Calculated properties

crystal & space group & system & theory & remark & electron affinity [eV] \\
\hline
ordered Hf0.6Zr0.4SSe & No. 8 & free-standing 2D crystal, 1L nanosheet & r2SCAN+D3(BJ) & - & 5.10 \\
CrPO5 & No. 85 & free-standing 2D crystal, 2 layers thick & HISS & - & 5.53 \\
BaZnP & C2/m & (110) surface, 11.7 Å film & BEEF-vdW & - & 2.76 \\
K2TeSe3 & P21/c & (001) surface, 12.5 Å film & GGA-PBEsol & - & 3.52 \\
ordered Cd0.5Zn0.5S0.5Se0.5 & No. 31 & (100) slab, 8.1 Å thick film & HSE & - & 3.66 \\
AlIn2NAs2 & No. 119 & (100) slab, 5.9 Å thick film & r²SCAN & - & 4.57 \\
PtSnZrS6 & No. 8 & free-standing 2D crystal, 2 layers thick & rVV10 & - & 5.35 \\
SnHf2S4Se2 & No. 8 & free-standing 2D crystal, 1L nanosheet & r2SCAN+D3(BJ) & doubtful & 5.36 \\